Computed values

PBEsol at r²SCAN's lattice predicts that a pair made of an aluminum-on-silicon substitution and a silicon-on-hafnium antisite defect (AlSi–SiHf) in hafnon (HfSiO4) (charge -2, C1 symmetry) has a mean distance from Al to 4 O neighbours (for the defect's Al) of 1.738 Å.